{"compound": "Ge dangling bond back-bonded to three Ge atoms near the Al₂O₃/Ge(001) interface", "system": "0.6 Å into the Ge from interface 2, the lower (001) face of Ge against Al2O3, total charge -1, reaction: Ge-H + H in a bond of the channel → bare Ge + H2", "method": "HSE06 + transition-state theory with a kT/h prefactor", "remark": "one path at one site in one model; the bonds that change differ from those named; the products have a lower arrangement; not checked against measurements", "log10(k_reverse [s⁻¹]) at 125 °C, incl. ZPE": -1.0, "log10(k_reverse [s⁻¹]) at 400 °C, incl. ZPE": 4.9}
{"compound": "SiO₂/Si₀.₇₅Ge₀.₂₅(001) strained to Si", "system": "Si dangling bond (backed by two Si and one Ge, a model of the Pb1 centre) near the interface, 1.0 Å into the Si0.75Ge0.25 from interface 1, total charge -1, reaction: Si-H → bare Si + H in a nearby bond", "method": "HISS + transition-state theory with a kT/h prefactor", "remark": "one path at one site in one model; the products have a lower arrangement; the same calculation in HSE06 missed its lab check", "log10(k_reverse [s⁻¹]) at 125 °C, incl. ZPE": 9.4, "log10(k_reverse [s⁻¹]) at 400 °C, incl. ZPE": 11.1}
{"compound": "O vacancy in the vicinity of the a-SiO₂/a-Al₂O₃ interface", "system": "6.1 Å into the amorphous SiO2 from interface 1, total charge 0, reaction: among the atoms of Si-Si + a free H atom, a step that forms Si-H", "method": "r²SCAN+rVV10 + transition-state theory with a kT/h prefactor", "remark": "one path at one site in one model; a more direct path may be much lower; may include a change elsewhere in the stack; not checked against measurements", "log10(k_reverse [s⁻¹]) at 125 °C, incl. ZPE": -27.8, "log10(k_reverse [s⁻¹]) at 400 °C, incl. ZPE": -10.9}
{"compound": "V_N defect in the interface region of SiO₂ on GaN(1-100)", "system": "6.2 Å into the GaN from interface 1, total charge +1, reaction: the N vacancy + H2 → 2 H on its cations", "method": "HSE06 + transition-state theory with a kT/h prefactor", "remark": "one path at one site in one model; not checked against measurements", "log10(k_reverse [s⁻¹]) at 125 °C, incl. ZPE": -11.9, "log10(k_reverse [s⁻¹]) at 400 °C, incl. ZPE": -1.5}
{"compound": "Ge_2Si≡Ge• defect near the interface of SiO₂ on unstrained Si₀.₂₅Ge₀.₇₅(001)", "system": "0.5 Å into the Si0.25Ge0.75 from interface 2, total charge 0, reaction: Ge-H + H2O → Ge-OH + H2", "method": "r²SCAN + transition-state theory with a kT/h prefactor", "remark": "one path at one site in one model; the products have a lower arrangement; not checked against measurements", "log10(k_reverse [s⁻¹]) at 125 °C, incl. ZPE": 0.8, "log10(k_reverse [s⁻¹]) at 400 °C, incl. ZPE": 6.0}
{"compound": "an N vacancy near the interface of Al2SiO5 on GaN(0001)", "system": "6.2 Å into the GaN from interface 2, the N face, (000-1), of GaN against Al2SiO5, total charge +2, reaction: H in the N vacancy → the vacancy + H on a nearby anion", "method": "HSE06 + transition-state theory with a kT/h prefactor", "remark": "one path at one site in one model; the products have a lower arrangement; not checked against measurements", "log10(k_reverse [s⁻¹]) at 125 °C, incl. ZPE": 3.3, "log10(k_reverse [s⁻¹]) at 400 °C, incl. ZPE": 7.4}
{"compound": "near-interface Si dangling bond with two O and one Si back-bonds at SiO₂ on Si(111)", "system": "1.4 Å into the amorphous SiO2 from interface 1, total charge +1, reaction: Si-H + H in a bond of the channel → bare Si + H2", "method": "r²SCAN + transition-state theory with a kT/h prefactor", "remark": "one path at one site in one model; the same calculation in HSE06 missed its lab check", "log10(k_reverse [s⁻¹]) at 125 °C, incl. ZPE": 1.5, "log10(k_reverse [s⁻¹]) at 400 °C, incl. ZPE": 6.4}
{"compound": "normal Si-O bond close to the 4H-SiC(11-20)/SiO₂ interface", "system": "0.2 Å into the 4H-SiC from interface 1, total charge 0, reaction: Si-O + H2O → Si-OH + H-O", "method": "r²SCAN+rVV10 + transition-state theory with a kT/h prefactor", "remark": "one path at one site in one model; may include a change elsewhere in the stack; the products have a lower arrangement; not checked against measurements", "log10(k_reverse [s⁻¹]) at 125 °C, incl. ZPE": -5.3, "log10(k_reverse [s⁻¹]) at 400 °C, incl. ZPE": 2.4}